{"formula": "gaseous ScH(OMe)2", "case": "name: hydridodimethoxoscandium", "xc": "ωB97M-V//ωB97X-D3(BJ)", "ΔE_relax (cation, neutral geometry → cation geometry) [eV]": -0.71, "energy change of the anion on relaxation from the neutral geometry [eV]": -0.16}
{"formula": "Cl2 adsorbed on Si-CH3-terminated a-SiO2 (4.1 Si-CH3 nm⁻²)", "case": "coverage 0.69 × 10¹⁴ cm⁻², molecular state", "xc": "HSE06-D3//r²SCAN+rVV10", "remark": "not checked against measurements; one small patch, and a learned potential made the glass; at best metastable, as a reacted form is lower in r2SCAN+rVV10", "adsorption energy, negative when adsorption is favourable [eV]": -0.40}
{"formula": "amorphous InGaZnO4 of low density (4.75 g/cm³)", "case": "O atom (bonded to 1 Ga and 2 Zn; 3.72 Å from the defect) at interstitial H (charge +1; as a hydroxyl; nearest metals Ga at 2.4 Å, Ga at 2.6 Å, Zn at 2.7 Å, Zn at 2.9 Å and In at 3.2 Å)", "xc": "r²SCAN", "remark": "not checked against measurements; a learned potential made the glass; without the cell's charged background, about 0.2 eV higher per unit of positive charge; with the core hole its sign may differ", "ΔE_B(O 1s, initial state) with respect to the pristine-film O average [eV]": 0.13, "defect-induced initial-state shift in the O 1s binding energy of the same atom [eV]": 0.10}
{"formula": "CHCCHCHC adsorbed on Mo/Si-terminated tetragonal MoSi2(110)", "xc": "optB88-vdW//rev-vdW-DF2", "remark": "the same calculation in rev-vdW-DF2 missed its lab check", "formation energy (reference species: CH4(g), H2(g)) [eV]": 5.09}
{"formula": "ZnO (P63mc) with Br on 6.25% of the O sites (2.6×10²¹ cm⁻³)", "case": "periodic array of neutral dopants, at the undoped r2SCAN lattice, no spin-orbit coupling", "xc": "TASK on r²SCAN geometries", "remark": "the same calculation in HSE06 missed its lab check", "c-axis electron conductivity mass of the pristine host under equivalent rigid-band n-type doping [m_0]": 0.545, "conductivity effective mass perpendicular to c (pristine host, rigid-band model, same electron density) [m_0]": 0.567}
{"formula": "substrate-free Hf0.5Zr0.5O2 film with a thickness of 8 cation layers, cut parallel to the (011) plane of the polar Pca21 crystal", "case": "polar axis c, Hf and Zr in alternate planes, at -1.5% biaxial strain, with 1 × (OH⁻ added on the positive face and H⁺ added on the negative face) per 36 Å² cell", "xc": "r²SCAN+rVV10", "remark": "not checked against measurements", "average bond length d_avg in cation layer 7 counted from the face on the positive side of the polarization [Å]": 2.135, "average bond length d_avg in cation layer 8 counted from the face on the positive side of the polarization [Å]": 2.082}
{"formula": "substitutional F at a site 2.2 Å below the Rh(111) surface", "xc": "r²SCAN+rVV10 on rescaled rev-vdW-DF2 geometries", "remark": "the same calculation in rev-vdW-DF2 missed its lab check on pure metals; the slab may have a lower magnetic state", "incorporation energy of F in place of Rh (F supplied by gaseous HF minus ½ H2, displaced atom going to crystalline Rh) [eV]": 3.48, "energy of the impurity at this site relative to the same kind of site 4.3 Å deep (negative means more stable here) [eV]": -0.30}
{"formula": "the reaction SiH2N(C(CH3)(NCH(CH3)2))(CH(CH3)2)* → SiHN(C(CH3)(NCH(CH3)2))(CH(CH3)2)* + H* on Si-terminated NiSi2(111)", "xc": "optB88-vdW//rev-vdW-DF2", "remark": "the same calculation in rev-vdW-DF2 missed its lab check", "activation energy (E_a) relative to the adsorbed reactant state [eV]": 0.74}
{"formula": "wurtzite Al0.83Sc0.17N with 4.17% Lu on the cation sublattice", "case": "zero external stress, single Al38Sc8Lu2N48 SQS cell, concerted ferroelectric switching via layered hexagonal geometry", "xc": "LDA", "remark": "not checked against measurements", "ΔE_sw (switching barrier) [meV per formula unit]": 110.7, "total energy change on polarization reversal with the dopant configuration frozen [meV per formula unit]": 1.0, "P_s along c (ΔP/2) [μC/cm²]": 121.1}
{"formula": "reaction Ru(CH2CHCH2)2(cod)* + O* → Ru(CH2CHCH2)(CH2CHCH)(cod)* + OH* on Ru(0001)", "case": "cod: 1,5-cyclooctadiene", "xc": "harmonic transition-state theory on r²SCAN+rVV10//rev-vdW-DF2", "remark": "the same calculation in rev-vdW-DF2 missed its lab check on barriers; a lower path, on which other bonds change too, may exist", "log₁₀(k_1/s⁻¹), forward step, per site with θ = 1 for each adsorbed reactant, T = 200 °C": 0.6, "log₁₀(k_1/s⁻¹), forward step, per site with θ = 1 for each adsorbed reactant, T = 300 °C": 2.9, "log₁₀(k_1/s⁻¹), forward step, per site with θ = 1 for each adsorbed reactant, T = 400 °C": 4.5, "log10 of the reverse rate coefficient in s⁻¹ per surface site at 300 °C, for unit coverages of the reacting species": -17.6}
{"formula": "the gas-phase reaction LaCl2(OiPr) → LaCl2 + OiPr", "xc": "PBE0-D3(BJ)", "remark": "not checked against measurements", "reaction enthalpy for bond cleavage at 298 K [kJ mol⁻¹]": 478.5, "reaction entropy change at 298 K, 1 bar [J/(mol K)]": 159}
{"formula": "GaP (gallium phosphide)", "sg": "F-43m, cubic", "case": "carbon on a gallium site at an antiphase domain boundary lying on (110), after a lateral shift from the ideal structure, charge state +1", "xc": "r²SCAN (VASP)", "Bader charge on C at the site closest to the fault plane [e]": -1.1, "distance from C on the site closest to the fault plane to its nearest P neighbor [Å]": 1.958, "distance of the C atom from its nominal position when occupying the site nearest the fault plane [Å]": 0.09, "Q_Bader(C), far from the fault [e]": -1.0, "shortest C–P bond length far from the fault [Å]": 1.977, "distance of the C atom from its ideal site in the bulk-like region far from the fault [Å]": 0.02}
{"formula": "gaseous MoMe2", "case": "name: dimethylmolybdenum", "xc": "binary-encounter-Bethe (BEB) theory on Hartree-Fock orbitals with an ωB97M-V threshold", "remark": "not checked against measurements; Hartree-Fock's electronic state may differ from DFT's", "electron-impact ionisation rate coefficient for Maxwellian electrons at kT = 2 eV [m³/s]": 6.9e-16, "electron-impact ionisation rate coefficient for Maxwellian electrons at kT = 3 eV [m³/s]": 4.2e-15, "electron-impact ionisation rate coefficient for Maxwellian electrons at kT = 5 eV [m³/s]": 2.2e-14, "electron-impact ionisation rate coefficient for Maxwellian electrons at kT = 10 eV [m³/s]": 9.8e-14}
{"formula": "Ni5Al3", "sg": "Cmmm", "case": "randomly placed Ni vacancies, 6.2 per 100 lattice sites, or 10% of the Ni sites", "xc": "GGA-PBEsol", "remark": "a cell changed shape, which a film might not allow", "shortest Al–Al distance [Å]": 2.67, "minimum interatomic distance r_min for Al-Ni pairs [Å]": 2.29, "shortest Ni–Ni distance [Å]": 2.36}
{"formula": "an isolated pair of neutral Rh and Xe atoms", "case": "lowest electronic state found, relative to the separate atoms", "xc": "scalar-relativistic CCSD(T)", "remark": "not checked against measurements", "interaction potential at an internuclear distance of 1.4 Å [eV]": 48.18, "interaction potential at an internuclear distance of 1.5 Å [eV]": 31.19, "interaction potential at an internuclear distance of 1.6 Å [eV]": 20.16, "interaction potential at an internuclear distance of 1.8 Å [eV]": 8.117, "interaction potential at an internuclear distance of 2 Å [eV]": 2.684, "interaction potential at an internuclear distance of 2.2 Å [eV]": 0.528}
{"formula": "amorphous indium-gallium oxide (3:1 In:Ga)", "case": "O atom (bonded to 1 In and 2 Ga; 3.05 Å from the defect) at an O vacancy (charge 0; the missing O was bonded to 2 In and 1 Ga; nearest metals Ga at 1.6 Å, In at 2.2 Å, In at 2.6 Å, Ga at 3.0 Å and In at 3.6 Å)", "xc": "r²SCAN", "remark": "such values missed their lab check; a learned potential made the glass", "electric quadrupole coupling constant C_Q of the O-17 nucleus [MHz]": 5.09, "quadrupolar asymmetry": 0.12}
{"formula": "baddeleyite (ZrO2)", "case": "Zr-site Li, total magnetic moment 0 μB for q = -1 and 1 μB for q = -2", "xc": "HISS", "remark": "one charge is never the lowest (negative U); one vibration describes it poorly; from an extrapolated curve; such values missed their lab check", "S (q = -1, from the q = -2 geometry)": 36, "S (q = -2, from the q = -1 geometry)": 110}
{"formula": "monoclinic HfO2", "sg": "P21/c, monoclinic", "case": "O-site C adjacent to a missing O atom, charge 0, on the O site with 3 Hf at 2.04 to 2.14 Å and the O site with 4 Hf at 2.14 to 2.25 Å, atom: Hf with 5 O at 2.05 to 2.30 Å and 1 C at 2.08 Å, 2.1 Å from the defect", "xc": "PBEsol ΔSCF on r²SCAN geometries", "remark": "such values missed their lab check, which had only other elements; the frozen core may make Hf's shifts 10 to 20% too large", "Hf 4f core-level binding energy shift from the defect-free crystal [eV]": -0.95}
{"formula": "Si–Si scission by aqueous N(CH3)4⁺/OH⁻ in Si(OH)3-SiH3 (Si cluster model)", "case": "3 additional explicit water molecules, 1 M preassociated etchant, associative pathway", "xc": "PBE0-D3(BJ)/SMD//B3LYP-D4", "remark": "this method missed its lab check", "relative Gibbs energy of the pre-reactive complex (25 °C, separated reactants as zero) [kJ mol⁻¹]": -24.6, "Gibbs free energy of the first transition state (Si-O bond formation) relative to the separated reactants at 25 °C [kJ mol⁻¹]": 33.5, "ΔG(INT1, adduct) at 25 °C relative to separated reactants [kJ mol⁻¹]": 13.2, "Gibbs free energy of TS2 (Si–Si bond cleavage) relative to the separated reactants at 25 °C [kJ mol⁻¹]": 10.8, "relative Gibbs energy ΔG of INT2 (bond cleaved, incoming group bound to the central atom, 25 °C, separated reactants as zero) [kJ mol⁻¹]": -30.5, "relative Gibbs energy of the third transition state (hydrogen transfer, 25 °C, separated reactants = 0) [kJ mol⁻¹]": -23.9}
{"formula": "elementary step RuCl4(ads) + Al(ads) → RuCl3(ads) + AlCl(ads) on the Al-terminated (100) surface of RuAl", "xc": "harmonic transition-state theory on optB88-vdW//rev-vdW-DF2", "remark": "the same calculation in rev-vdW-DF2 missed its lab check on barriers; the saddle is only one stage's, and another may be higher; DFT didn't follow the whole path", "log₁₀(k_1/s⁻¹), forward step, per site with θ = 1 for each adsorbed reactant, T = 200 °C": 8.8, "log₁₀(k_1/s⁻¹), forward step, per site with θ = 1 for each adsorbed reactant, T = 300 °C": 9.4, "log₁₀(k_1/s⁻¹), forward step, per site with θ = 1 for each adsorbed reactant, T = 400 °C": 9.9}
{"formula": "vacant O site in amorphous Ga–Zn oxide (Ga:Zn = 1:2)", "case": "156-atom supercell, sample 7", "xc": "HSE", "remark": "a learned potential made the glass; not checked against measurements; the RPA puts such levels lower in energy", "trap depth below E_C of the (+2/0) level, with the energetically preferred site taken for each charge [eV]": 0.04}
{"formula": "HBr-covered Si(100), 5.1 molecules/nm² adsorbed on the clean p(2×2) buckled-dimer reconstruction", "case": "periodic surface cell, 1.18 nm² in area", "xc": "r²SCAN+rVV10", "remark": "a rebuilt layer, which a real surface needn't reach; from a provisional projection", "⟨ICOHP⟩ of Br–Si bonds, added Br bound to 1 Si [eV]": -6.39, "mean ICOBI per Br–Si bond, added Br with 1 Si neighbours": 0.93}
{"formula": "InN", "sg": "P63mc", "case": "I1 stacking fault on (0001), under 3% tensile strain along the plane's normal, counting the work against that constant stress", "xc": "HSE06 on r²SCAN geometries", "fault-induced potential step ΔV (electron potential energy), crossing towards the cation face [eV]": -0.082}
{"formula": "non-crystalline In–Ga–Zn oxide with [In]:[Ga]:[Zn] = 2:1:1", "case": "O atom (neighbours Zn at 1.86 Å (which has 3 O), In at 2.19 Å (5 O), In at 2.28 Å (5 O), In at 2.47 Å (6 O); 3.86 Å from the defect) at an O vacancy (charge 0; the missing O was bonded to 3 In and 1 Ga; nearest metals In at 1.5 Å, In at 1.9 Å, Ga at 2.4 Å, In at 2.8 Å and Zn at 3.2 Å), 1 eV broadening applied, energy calibrant: measured ZnO peak", "xc": "r²SCAN with a full core hole", "remark": "not checked against measurements; a learned potential made the glass; includes a lasting rearrangement of the glass", "O K-edge XANES peak height (absolute cross section, peak 1 of 3) [Mb]": 1.19, "O K-edge XANES peak height (absolute cross section, 2nd of 3 peaks) [Mb]": 0.73, "O K-edge NEXAFS cross section at the 3rd of 3 maxima [Mb]": 0.39}